Relaxed structures from a DFT study of Si on In's site next to interstitial H in InP (F-43m)

They can include metastable forms, forms that only their symmetry keeps from distorting, and reference structures, such as a clean host or a free molecule. Many lattices were held, and may come from another functional. Learned potentials proposed many of the starting structures, and made any amorphous part.

A supercell with the defect (1 H, 31 In, 32 P and 1 Si atoms), relaxed in r2SCAN:
65
Lattice="0 0 11.8134 0 11.8135 0 -11.8135 0 0" pbc="T T T"
In -8.866 2.955 0.003
In -8.839 8.84 0
In -2.955 8.867 0.003
Si -2.575 2.575 0.375
H -1.697 1.696 1.253
P -4.383 1.546 1.405
P -1.547 4.384 1.405
P -10.345 1.485 1.471
P -7.392 4.451 1.457
P -10.358 7.367 1.467
P -4.452 7.393 1.458
P -1.484 10.345 1.471
P -7.367 10.358 1.468
In -8.867 0.011 2.94
In -2.969 0.017 2.941
In -5.911 2.996 2.922
In -0.018 2.97 2.941
In -2.997 5.911 2.922
In -0.011 8.866 2.94
In -8.867 5.915 2.952
In -5.914 8.868 2.953
P -7.365 1.481 4.407
P -1.486 1.487 4.428
P -10.328 4.426 4.438
P -4.434 4.434 4.431
P -7.382 7.382 4.434
P -1.482 7.365 4.407
P -10.34 10.34 4.424
P -4.424 10.328 4.439
In -5.912 0 5.902
In -0.01 0.011 5.898
In -8.837 2.951 5.924
In -2.957 2.958 5.909
In -5.909 5.909 5.924
In 0 5.913 5.902
In -2.95 8.836 5.925
In -8.865 8.865 5.9
P -10.356 1.484 7.397
P -4.453 1.498 7.377
P -7.34 4.41 7.427
P -1.498 4.454 7.378
P -4.41 7.339 7.427
P -10.332 7.383 7.385
P -7.383 10.333 7.385
P -1.484 10.357 7.397
In -8.866 0.003 8.853
In -2.997 0.028 8.853
In -0.028 2.997 8.852
In -8.843 5.911 8.858
In -5.911 8.843 8.857
In -0.002 8.866 8.854
In -5.811 2.996 8.96
In -2.996 5.811 8.962
P -7.393 1.498 10.318
P -10.335 4.434 10.332
P -1.498 7.394 10.318
P -10.328 10.329 10.34
P -4.434 10.335 10.332
P -1.545 1.545 10.38
P -7.339 7.339 10.358
P -4.192 4.191 10.577
In -5.911 0.031 11.768
In -0.014 0.015 11.796
In -5.808 5.808 11.774
In -0.031 5.911 11.768

A supercell with the defect (1 H, 31 In, 32 P and 1 Si atoms), relaxed in HSE06:
65
Lattice="0 0 11.8134 0 11.8135 0 -11.8135 0 0" pbc="T T T"
In -8.866 2.954 0.003
In -8.839 8.84 -0.001
In -2.954 8.866 0.003
Si -2.576 2.576 0.376
H -1.694 1.694 1.256
P -4.383 1.547 1.405
P -1.547 4.383 1.405
P -10.346 1.484 1.47
P -7.391 4.45 1.457
P -10.357 7.367 1.467
P -4.451 7.392 1.457
P -1.484 10.345 1.471
P -7.367 10.358 1.467
In -8.866 0.011 2.94
In -2.967 0.018 2.939
In -5.91 2.997 2.923
In -0.019 2.967 2.939
In -2.997 5.91 2.923
In -0.01 8.865 2.94
In -8.866 5.913 2.952
In -5.913 8.867 2.953
P -7.367 1.483 4.407
P -1.487 1.487 4.427
P -10.331 4.425 4.435
P -4.434 4.435 4.432
P -7.382 7.383 4.433
P -1.482 7.366 4.407
P -10.341 10.341 4.423
P -4.425 10.331 4.436
In -5.913 0.001 5.902
In -0.011 0.011 5.897
In -8.838 2.953 5.924
In -2.956 2.957 5.909
In -5.91 5.909 5.926
In 0 5.913 5.902
In -2.953 8.837 5.924
In -8.864 8.865 5.901
P -10.357 1.485 7.396
P -4.452 1.498 7.378
P -7.341 4.41 7.428
P -1.497 4.453 7.378
P -4.41 7.34 7.427
P -10.333 7.384 7.385
P -7.383 10.333 7.385
P -1.485 10.357 7.396
In -8.866 0.003 8.854
In -2.997 0.028 8.854
In -0.028 2.997 8.854
In -8.841 5.912 8.859
In -5.911 8.841 8.858
In -0.003 8.866 8.853
In -5.81 2.995 8.961
In -2.995 5.81 8.961
P -7.393 1.498 10.318
P -10.335 4.434 10.332
P -1.498 7.393 10.318
P -10.331 10.331 10.34
P -4.434 10.335 10.332
P -1.546 1.546 10.382
P -7.339 7.339 10.358
P -4.192 4.192 10.574
In -5.911 0.03 11.767
In -0.017 0.015 11.798
In -5.807 5.807 11.772
In -0.03 5.911 11.767

A supercell with the defect (1 H, 31 In, 32 P and 1 Si atoms), relaxed in PBEsol:
65
Lattice="0 0 11.8134 0 11.8135 0 -11.8135 0 0" pbc="T T T"
In -8.836 8.836 0.005
Si -2.605 2.604 0.348
H -1.707 1.707 1.242
P -4.392 1.545 1.408
P -1.547 4.393 1.408
P -10.348 1.488 1.467
P -7.399 4.45 1.455
P -10.356 7.369 1.473
P -4.452 7.399 1.455
P -1.488 10.347 1.467
P -7.37 10.357 1.472
In -8.871 0.015 2.94
In -2.969 0.021 2.936
In -5.918 2.994 2.922
In -0.022 2.97 2.935
In -2.994 5.92 2.921
In -0.013 8.871 2.94
In -8.867 5.913 2.958
In -5.914 8.87 2.957
P -7.37 1.482 4.41
P -1.485 1.486 4.423
P -10.329 4.421 4.439
P -4.437 4.438 4.425
P -7.379 7.38 4.437
P -1.481 7.37 4.41
P -10.34 10.341 4.424
P -4.421 10.329 4.44
In -0.011 0.011 5.897
In -8.836 2.95 5.933
In -2.959 2.96 5.897
In -11.812 5.914 5.9
In -5.907 5.907 5.929
In -2.95 8.835 5.933
In -8.864 8.865 5.9
In -5.914 11.812 5.9
P -10.353 1.478 7.399
P -4.451 1.5 7.371
P -7.332 4.406 7.436
P -1.498 4.451 7.372
P -4.404 7.33 7.437
P -10.329 7.381 7.384
P -7.379 10.327 7.385
P -1.48 10.354 7.398
In -2.994 0.03 8.846
In -0.029 2.992 8.846
In -8.839 5.91 8.859
In -5.907 8.838 8.859
In -11.807 8.865 8.854
In -8.864 11.806 8.854
In -5.801 2.986 8.967
In -2.985 5.799 8.969
P -7.395 1.496 10.316
P -10.341 4.437 10.327
P -1.496 7.394 10.316
P -10.329 10.328 10.347
P -4.436 10.341 10.327
P -1.546 1.546 10.372
P -7.333 7.334 10.362
P -4.173 4.172 10.6
In -5.916 0.03 11.773
In -0.022 0.021 11.796
In -8.871 2.957 11.806
In -5.804 5.804 11.783
In -0.03 5.917 11.773
In -2.957 8.87 11.806

A supercell with the defect (1 H, 31 In, 32 P and 1 Si atoms), relaxed in RPBE:
65
Lattice="0 0 11.8134 0 11.8135 0 -11.8135 0 0" pbc="T T T"
In -8.831 8.832 0.006
Si -2.602 2.601 0.35
H -1.712 1.714 1.237
P -4.392 1.558 1.397
P -1.559 4.393 1.397
P -10.352 1.489 1.466
P -7.4 4.453 1.454
P -10.358 7.367 1.471
P -4.455 7.401 1.455
P -7.369 10.36 1.472
P -1.487 10.35 1.466
In -8.873 0.018 2.939
In -2.98 0.022 2.931
In -5.918 2.999 2.921
In -0.027 2.979 2.931
In -3 5.92 2.921
In -0.014 8.873 2.937
In -8.869 5.914 2.958
In -5.917 8.87 2.959
P -7.367 1.482 4.408
P -1.487 1.484 4.419
P -10.328 4.418 4.441
P -4.436 4.437 4.429
P -7.379 7.377 4.439
P -1.481 7.369 4.407
P -10.34 10.341 4.422
P -4.419 10.325 4.442
In -0.012 0.012 5.893
In -8.832 2.949 5.935
In -2.956 2.955 5.898
In -11.811 5.915 5.898
In -5.906 5.906 5.935
In -2.947 8.831 5.936
In -8.865 8.865 5.898
In -5.914 11.811 5.899
P -10.356 1.48 7.399
P -4.455 1.5 7.371
P -7.328 4.402 7.443
P -1.5 4.454 7.371
P -4.401 7.327 7.443
P -10.326 7.379 7.384
P -7.378 10.325 7.386
P -1.479 10.357 7.399
In -2.996 0.032 8.845
In -0.03 2.997 8.845
In -8.837 5.91 8.861
In -5.905 8.839 8.862
In -11.806 8.866 8.851
In -8.866 11.806 8.85
In -5.793 2.99 8.977
In -2.99 5.791 8.978
P -7.397 1.497 10.312
P -10.339 4.437 10.328
P -1.498 7.396 10.313
P -10.324 10.324 10.347
P -4.434 10.341 10.331
P -1.555 1.556 10.37
P -7.326 7.328 10.366
P -4.156 4.155 10.617
In -5.917 0.033 11.77
In -0.022 0.023 11.785
In -8.871 2.954 11.808
In -5.795 5.794 11.781
In -0.032 5.916 11.77
In -2.954 8.869 11.81
